Computed values

RPBE at r²SCAN's lattice run on alpha-quartz silicon(IV) oxide, C replacing Si complexed with Sn replacing Si, charge 0, C1 symmetry, local vibrational mode: the highest of 5, in a phonon gap (remark: its lab check passed, but had no case like this; the structure may be metastable in r2SCAN) finished: harmonic frequency ω = 971 1/cm
ωB97M-V//ωB97X-D3(BJ) run on process e⁻ + Ga(OH)2 → Ga(OH) + OH⁻ (dissociative attachment, gas phase) (remark: not checked against measurements) finished: thermochemical reaction threshold ΔE(0 K) = 0.35 eV
RPBE ΔSCF on r²SCAN+rVV10 geometries run on adsorbate-free cubic-phase TaN(100) with structural distortion, O atom (bonded to Ta of the surface; one of 2 alike) of reacted O2 (split into 2 × O (on Ta)), surface concentration Γ = 0.65 nm⁻² (remark: not checked against measurements; the thin slab distorts; the surface is metastable, as it has a lower form; the slab is probably too thin, so it may be 0.4 eV off; other products may be lower) finished: ΔBE(O 1s) vs. O bonded to 2 H in gas-phase H2O, after adding the work function Φ of the adsorbate-free surface = -6.71 eV
DFT (LDA) run on monoclinic (P21/c) HfO2 with Al on 12.5% of the cation sites and compensating vacancies on 3.12% of the O sites, clamped to the polar phase's (001) plane at 0% biaxial strain, in its own lowest orientation, one quasi-random Hf28Al4O62 cell (remark: not checked against measurements) finished: shortest axis of the pseudocubic unit cell = 4.937 Å, intermediate pseudo-cubic cell parameter = 5.133 Å, longest pseudocubic lattice parameter = 5.182 Å